According to DFT-PBEsol, Al₃Pt₂Ba₂ in C2/m has a calculated band gap E_g of 0.00 eV.
According to DFT (LDA), a (110) film of MgInSnBi (about 7 Å thick (on the ordered crystal's own axes), with Pb for the outermost In) has a calculated band gap E_g of 0.00 eV.
According to DFT-PBEsol, a (001) film of Ni₄SrP₂ (about 9 Å thick (on the ordered crystal's own axes)) has a calculated band gap E_g of 0.00 eV.
According to DD-RSH-CAM, RbCl₂ in I4/mmm has a calculated band gap E_g of 6.61 eV.
At the DFT-HSE06 level, the (100) surface of CaNi2Ga2 in I4/mmm (6.1 Å film) shows a calculated band gap E_g of 0.00 eV.
According to DFT-r2SCAN, Al₄AgIrSc₂ in Pm has a calculated band gap E_g of 0.00 eV.
At the DFT-HSE06 level, SrBa₂Na₃AsSb₂ in Amm2 shows a calculated band gap E_g of 1.42 eV.
At the DFT-PBEsol level, Sn₂Al₂Ba(100) surface in P4/nmm (10.1 Å film) shows a calculated band gap E_g of 0.00 eV.
According to DFT-PBEsol, the (11-20) surface of BaPt in P63/mmc (12.5 Å film) has a calculated band gap E_g of 0.00 eV.
At the HISS level, CuY₃O₆(110) surface in P1̄ (11.5 Å film) shows a calculated band gap E_g of 2.92 eV.
According to DFT-PBEsol, SnTaO3 in C2 has a calculated band gap E_g of 0.00 eV.
According to DFT-HSE06, Al₄AuPd(101) surface in P4/mmm (6.9 Å film) has a calculated band gap E_g of 0.00 eV.
At the DFT-HSE06 level, the (110) surface of Rb2CdZn2O4 in C2/m (6.5 Å film) (remark: doubtful: the cells may differ in a second way, such as a distortion that only some of them made, so their differences needn't come from the stated change) shows a calculated band gap E_g of 3.09 eV.
According to DFT-HSE06, a (010) film of YBa₂S₃ (about 13 Å thick (on the ordered crystal's own axes)) has a calculated band gap E_g of 0.00 eV.
At the B1WC level, Cd₂MgS₂Te in Cm shows a calculated band gap E_g of 0.95 eV.
According to rVV10, Y3RhAgPdGa3 in P-6 has a calculated band gap E_g of 0.00 eV.